| compound | space group | functional | remark | direct absorption edge (α = 1 μm⁻¹) [eV] | computed optical absorption onset relative to Eg [eV] | direct absorption edge (α = 10 μm⁻¹) [eV] | direct contribution to the absorption coefficient at 589 nm [per μm] | ideal solar cell efficiency for a 0.5 μm thick absorber with direct absorption only [%] |
|---|---|---|---|---|---|---|---|---|
| trigonal SrCaMgBr6 | P-31c, trigonal | r2SCAN+rVV10 shifted to the HSE06 gap | - | 5.70 | 0.15 | 6.20 | 0.00 | 0.0 |
| BaPdO3 | P63cm | r2SCAN shifted to the HSE06 gap | - | 3.67 | 0.36 | 4.03 | 0.00 | 0.6 |
| orthorhombic ErAcO3 | Pnma, orthorhombic | r2SCAN shifted to the HSE06 gap | 4f levels left out | 6.03 | 0.15 | 6.66 | 0.00 | 0.0 |
| Rb2CoSe2 | Ibam | r2SCAN+rVV10 shifted to the HSE06 gap | - | 3.44 | 0.12 | 3.44 | 0.00 | 1.5 |